## ruthenium (Ru) (P63/mmc), S_i, most stable site, S next to 6 Ru, S taken from H2S with release of H2
RPBE on rescaled r2SCAN geometries results
remark: not checked against measurements; the small cell strains the interstitial, raising its energy
dissolution energy neglecting zero-point vibrations: 4.14 eV
solution energy E_sol with r²SCAN ZPE: 4.10 eV

## HfN (Fm-3m), interstitial Cl, most stable site, Cl takes a site of N and pushes that atom out, Cl next to 4 N and 6 Hf, host N displaced off the lattice sites, Cl taken from HCl with release of H2
r2SCAN+rVV10 on rescaled r2SCAN geometries results
remark: not checked against measurements; the small cell strains the interstitial, raising its energy
dissolution energy neglecting zero-point vibrations: 8.25 eV
solution energy E_sol with r²SCAN ZPE: 8.27 eV

## AuAl2 (Fm-3m), Cu on Al's site, rich limits set by the pure elements or spontaneous vacancies, ignoring other compounds
optB86b-vdW on r2SCAN geometries results
remark: not checked against measurements
solution energy of Cu under Au-rich conditions, relative to bulk Cu: 0.24 eV
solution energy of Cu under Al-rich conditions, relative to bulk Cu: 0.90 eV

## hafnium diboride (HfB2) (P6/mmm), Fe_i
r2SCAN meta-GGA results
remark: not checked against measurements; may not be converged with the cell's size; it pushes an atom of B off its site
dissolution energy of Fe, referenced to bulk Fe: 8.08 eV